Calculations on Al2Ga2BP5 in R3m (ordered R3m structure with 14% unlike-atom pairs) with GFN1-xTB (tight binding) (remark: doubtful: it includes the strain energy of another functional's geometry) yield an energy relative to the R3m order with 43% unlike pairs of 15.02 meV/atom.